{"compound": "Ga2ZnZr", "space_group": "P4/mmm", "method": "r2SCAN meta-GGA", "E_f [eV per atom]": -0.53}
{"compound": "C10H16BrCuN4S2", "space_group": "C2/c", "method": "r²SCAN+rVV10", "avg. Bader vol. (N) [Å³]": 10.8, "avg. Bader vol. (H) [Å³]": 6.3, "avg. Bader vol. (Cu) [Å³]": 18.6, "avg. Bader vol. (C) [Å³]": 9.5, "avg. Bader vol. (S) [Å³]": 29.4, "avg. Bader vol. (Br) [Å³]": 38.6}
{"compound": "Au3MoHf4", "space_group": "P4/mmm", "method": "r2SCAN meta-GGA", "shortest Hf–Mo distance [angstrom]": 2.83, "shortest Hf–Au distance [angstrom]": 2.95}
{"compound": "WAcO4", "space_group": "C2/c", "method": "r²SCAN+U", "effective electron mass at 5° to the c direction [m_e]": 0.86, "electron effective mass m* along a direction tilted 5° from the reciprocal axis a* [m_e]": 2.0, "b-axis electron effective mass [m_e]": 2.6}